formula & symmetry & case & theory & remark & result \\
\hline
3R-MoS2 & R3m & I on S's site, on the 3a site with 3 Mo neighbours at a mean 2.40 Å & DD-RSH-CAM & this method missed its lab check on levels & zero-phonon transition energy for hole capture by the q = 0 defect 0.91 eV; lattice reorganization energy λ (h⁺ capture, initial q = 0) 0.10 eV; mean phonon energy of the q → q + 1 hole-capture transition with q = 0 30 meV; lower bound on the Huang–Rhys factor S for hole capture in charge state 0 3.4; ΔE$_b$ (classical, nonradiative hole capture, q = 0) 1.57 eV; photoluminescence peak energy for radiative recombination of a valence-band hole with the defect in charge state 0 0.80 eV \\
one additional Br atom incorporated in an amorphous Ta$_2$N matrix & - & in one cell, at the highest saddle of the easiest endless path, with nearby atoms Ta 2.42, Ta 2.43, Ta 2.56, N 2.66, Ta 2.67, N 2.72, N 2.73, Ta 2.76, Ta 2.95 Å away, without zero-point energy & RPBE on rescaled r2SCAN geometries & not checked against measurements; a most stable site has a host atom moved to another place, and a lower one may have been missed; an unconverged hop may be higher; for H in metallic glasses such barriers are mostly above the measured ones; a learned potential made the glass & energy barrier to diffusion E$_{diff}$ 4.21 eV \\
θ-CuAl$_2$ (112)[1$\bar{1}$0] symmetric tilt grain boundary with Ni replacing Cu & - & 1.21 at/nm² of solute & RPBE & not checked against measurements; may include another fault beside the boundary; a lower structure may exist & E$_{seg}$ at the most stable site vs. the same site type in bulk CuAl$_2$ (negative if bound) -0.27 eV \\
tantalum heminitride (Ta$_2$N) & P$\bar{3}$1m & In solute, Δμ$_i$ ≤ 0 and vacancy E$_f$ ≥ 0 as the only bounds on the rich limits, no limits from other compounds & optB86b-vdW on r2SCAN geometries & the same calculation in r2SCAN missed its lab check & equilibrium activation energy for diffusion by the Ta vacancy mechanism, relative to its most stable site (Ta-rich limit) 6.08 eV; N-rich equilibrium activation enthalpy of diffusion via V_Ta, with its most stable site as the zero of energy 4.53 eV \\
interstitial O near the interface of Al2O3 on Ga-terminated GaAs(001) & - & 0.5 Å into the GaAs from interface 2, the lower cation-terminated (001) face of GaAs against Al2O3, bonded to 1 As + 1 Ga at charge 0, bonded to 1 Al + 2 Ga at charge -2 & HSE06 hybrid DFT & one site in one model; a metastable level; its depth differs with its charge; this method missed its lab check; includes rebonding & E$_T$,vert(-1→-2) − E$_V$(GaAs) 1.05 eV; reorganisation energy released in charge state -2 after vertical charge transition from -1 0.74 eV; configuration coordinate displacement ΔQ for the -1/-2 transition 7.9 amu^½ Å \\
V_As defect in the vicinity of the interface between Al$_2$O$_3$ and the In-terminated (001) surface of InAs & - & 8.2 Å into the InAs from interface 2, the lower cation-terminated (001) face of InAs against Al2O3, at a site bonded to 4 In & HSE06 hybrid DFT & one site in one model; one charge is only metastable; this method missed its lab check & trap energy E$_T$ − E$_V$ for the +3/+2 transition, with respect to the InAs valence band 0.29 eV; (+3/+2) charge transition level below the CBM of InAs -0.04 eV; (+3/+2) charge transition level above the a-Al$_2$O$_3$ VBM 2.08 eV; E$_C$ − E$_t$ (+3/+2, a-Al$_2$O$_3$) 3.35 eV; trap energy E$_T$ − E$_V$ for the +3/+1 transition, with respect to the InAs valence band -0.01 eV; (+3/+1) charge transition level below the CBM of InAs 0.25 eV \\
adsorbate-free Cu(111) & - & band of the C-H stretch of CH bonded to two C and Ru (5 modes per cell) at the reacting site after the step RuCp2 → Ru(C5H5)* + C5H5*, in-plane cell area of 0.9 nm² & rev-vdW-DF2 & such values missed their lab check in r2SCAN+rVV10; the product may have lower forms & intensity-weighted average harmonic wavenumber 3147 cm-1 \\
α-cristobalite SiO$_2$(101) slab with 4.9 single Si–OH groups per square nanometer of surface & - & reaction Al-O-H* + LaCp3 → Al-O-La(C5H5)2* + CpH (next cycle's ligand exchange; following O-H* + AlMe3 → O-AlMe2* + CH4 and then O-AlMe2* + H2O → O-AlMe(OH)* + CH4 and then O-AlMe(OH)* + H2O → O-Al(OH)2* + CH4; the grafted Al is bonded to one O and one OH of the surface), in-plane supercell area of 1.63 nm² & transition-state theory on rev-vdW-DF2//r2SCAN+rVV10 & r2SCAN+rVV10 missed its lab check on barriers; the products lie above the transition state; the reference surface relaxed to a lower form; the starting fragment isn't quite the equation's & log10 k for the surface reaction of the adsorbed reactant (k in s⁻¹, 100 °C) 9.1; log10 k for the surface reaction of the adsorbed reactant (k in s⁻¹, 200 °C) 10.0; log10 k for the surface reaction of the adsorbed reactant (k in s⁻¹, 300 °C) 10.5; log10 k for the surface reaction of the adsorbed reactant (k in s⁻¹, 400 °C) 10.9 \\
SrTiO$_3$/SrHfO$_3$ superlattice (perovskite structure, (001) orientation) & - & alternating 2 and 2 cation layers, stress-free, SG Pmc2₁ (No. 26), pseudocubic a ≤ b & DFT (PBEsol) & not checked against measurements; the cell is polar, so this may be a frozen ferroelectric's response; omits the quantum motion that keeps real SrTiO3 non-polar & ionic dipole moment per unit volume from formal charges 13.7 μC cm⁻² \\
silicon carbodiimide nitride (Si$_2$CN$_4$) & Aea2 & Co replacing Si & HSE06 hybrid DFT & - & shortest Co–N bond length, q = +1 1.81 Å; Co dopant offset from the lattice site at q = +1 0.06 Å; shortest Co–N bond length, q = 0 1.82 Å; Co dopant offset from the lattice site at q = 0 0.08 Å; shortest Co–N bond length, q = -1 1.85 Å; Co dopant offset from the lattice site at q = -1 0.15 Å \\
A-lanthanum sesquioxide & - & pair made of Y replacing La and the H interstitial, charge 0, spin 1/2, about Cs symmetry, nucleus: La with 7 O at 2.35 to 2.74 Å, 4.81 Å from the atom with the most spin, mean of 2 alike & r2SCAN on HSE06 geometries & this charge is never the stable one & N↑ − N↓ in the atom's Voronoi cell 0.004 electrons \\
aqueous oxidation of the Si-Sb bond of SiH2(OH)-SbH2 (a cluster model of antimony-doped silicon) by H2O2 with HCl & - & microsolvated by 3 additional waters, 1 M etchant with its components preassociated, oxidation via a stepwise route & ωB97M-V/SMD//B3LYP-D4 & this method missed its lab check; probably too high, as this functional overestimates saddles with a long O-O bond & electronic energy of the second transition state relative to the separated reactants (Sb-O forms, Si-Sb breaks, O-O breaks and 3 H transfers) 51.6 kJ/mol \\
amorphous InGaO_x (In/Ga = 1/2) & - & O atom (bonded to 2 In and 2 Ga; 3.66 Å from the defect) at interstitial H (charge +1; as a hydroxyl; nearest metals Ga at 2.5 Å, Ga at 2.7 Å, Ga at 2.7 Å, In at 2.7 Å and Ga at 3.3 Å) & HSE06 on r2SCAN geometries & such values missed their lab check; a learned potential made the glass & oxygen-17 quadrupolar coupling C_Q 4.82 MHz \\
an extra Rh atom in amorphous GeO2 & - & mean over cells' lowest sites & PBEsol on r2SCAN geometries & not checked against measurements; a learned potential made the glass; this method may prefer other sites & (2+/+) CTL above the VBM 1.22 eV; (+/0) CTL above the VBM 1.99 eV \\
Si vacancy (V_Si) near the SiO$_2$/4H-SiC(1$\bar{1}$00) interface & - & 4H-SiC region, 5.5 Å from interface no. 1, 4 C in the site's first coordination shell & HSE06 hybrid DFT & one site in one model; this method missed its lab check & optical transition level for charge -2 → -3 above E$_V$ of 4H-SiC 3.27 eV; reorganisation energy released in charge state -3 after vertical charge transition from -2 0.35 eV; optical transition level for charge -3 → -2 above E$_V$ of 4H-SiC 2.55 eV; reorganisation energy released in charge state -2 after vertical charge transition from -3 0.37 eV; configuration coordinate displacement ΔQ for the -2/-3 transition 0.9 amu^½ Å \\
the gas-phase protolysis NbBr5 + H2O2 → Nb(OOH)Br4 + HBr & - & - & ωB97X-D3(BJ) & - & d(Nb-Br) for the reacting bond of reactant 1 2.45 Å; Mayer's bond order for the reacting niobium-bromine bond in the first-listed reactant 1.16; Hirshfeld charge of Nb in the first reactant 0.61 e; d(H–O) of the reacting bond in the second reactant 0.97 Å; H-O Mayer BO (reacting bond, reactant 2) 0.98 \\
amorphous Ga-Zn oxide (Ga:Zn = 2:1) & - & O atom (of a hydroxyl; neighbours Zn at 1.98 Å (which has 4 O), Ga at 2.03 Å (5 O); H at 0.968 Å; 0.97 Å from the defect) at interstitial H (charge +1; as a hydroxyl; nearest metals Zn at 2.3 Å, Ga at 2.4 Å, Zn at 2.8 Å, Ga at 3.0 Å and Ga at 3.1 Å) & HSE06 ΔSCF on r2SCAN geometries & a learned potential made the glass; without the cell's charged background, about 0.2 eV higher per unit of positive charge & XPS chemical shift ΔE$_b$ of the O 1s level relative to its mean in the defect-free film 0.68 eV \\
sinoite (disilicon dinitride oxide) & - & pair made of B replacing Si and B replacing Si, ground-state configuration in each charge state & DD-r2SCAN & the supercell may bias an open shell's anisotropy; not checked against measurements & slope of defect formation energy vs. (001) biaxial tensile strain, charge state -1, Fermi level at VBM 266 meV/%; strain derivative of the defect formation energy under uniaxial tension along [100], charge state -1, Fermi level at the VBM 96 meV/% \\
polar orthorhombic (Pca21) Hf0.5Zr0.5O2 with Ga on 6.25% of the cation sites and P on 6.25% of the cation sites & - & stress-free, one quasi-random Hf14Zr14Ga2P2O64 cell & DFT (PBEsol) & not checked against measurements & mean electronic dielectric constant 5.12 \\
zinc-blende boron nitride & - & Cu replacing B, charge 0, spin 1, about C2v symmetry, nucleus: Cu with 4 N at 1.79 to 1.82 Å, part of the defect and with the most spin & PBEsol on HSE06 geometries & transition-metal guests' couplings missed their lab check; the orbital term is left out, and may be large & anisotropic part (A∥ − A$_{iso}$)/2 of the ⁶³Cu hyperfine interaction 46.3 MHz \\
ordered Ga$_{0.25}$Al$_{0.75}$P & P$\bar{4}$3m & vanadium replacing Al, alloy with an ordered atomic arrangement & r2SCAN meta-GGA & - & shortest V–P bond length, q = +1 2.34 Å; V dopant offset from the lattice site at q = +1 0.01 Å; shortest V–P bond length, q = 0 2.39 Å; V dopant offset from the lattice site at q = 0 0.01 Å; shortest V–P bond length, q = -1 2.41 Å; V dopant offset from the lattice site at q = -1 0.11 Å \\
Co(0001) surface carrying 4.8 adsorbed chlorine atoms per nm², with no termination before adsorption & - & surface area of 0.63 nm² per cell & r2SCAN+rVV10 & this method missed its lab check on level shifts & work function 5.09 eV; ΔWF vs. unmodified surface 0.02 eV \\
antiparallel bilayer of H-WTe2 on GaS sliding from AbbA BaB to AbbA CbC stacking & - & anion positions in capital letters, lowest plane first, strained to remove the lattice mismatch & r2SCAN+rVV10 & not checked against measurements & in-plane lattice constant 3.559 Å; isotropic in-plane strain imposed on the GaS layer -0.49 %; biaxial strain of the H-WTe2 layer 0.51 %; change in electrostatic potential difference across the slab (vacuum above minus vacuum below) -13.3 mV; switchable P_2D (half the absolute change in vertical dipole per area) 0.059 pC/m; interlayer binding energy (in AbbA BaB stacking) 18.14 meV/Å² \\
beta-Ga2O3 & C2/m & Li on Ga's site next to interstitial Li, charge 0, spin 1/2, on the Ga site with 4 O at a mean 1.84 Å, about C1 symmetry, nucleus: Ga with 4 O at 1.81 to 1.88 Å, 1.88 Å from the atom with the most spin & HSE06 hybrid DFT & a lower, rearranged state exists & ⁶⁹Ga quadrupole coupling constant -24.9 MHz; asymmetry of the EFG tensor 0.74; N↑ − N↓ in the atom's Voronoi cell -0.005 electrons; net s-electron spin within the atom's projector augmented-wave sphere -0.005 electrons; p-projected spin magnetization within the atom's PAW sphere -0.009 electrons; integrated d spin density inside the atomic PAW sphere 0.005 electrons \\